- ScTi3C3N in P4/nmm, (001) surface: r²SCAN surface energy per unit area 1.2 J/m²
- Cs2PdTl2 in I4/mmm, (001) face: r2SCAN+rVV10 surface energy per unit area 0.2 J/m²
- Zr4GaSi3 in Cm, (110) face: r²SCAN surface energy per unit area 1.7 J/m²
- In2TiO5 in Cmcm, (100) surface: r²SCAN surface energy per unit area 0.9 J/m²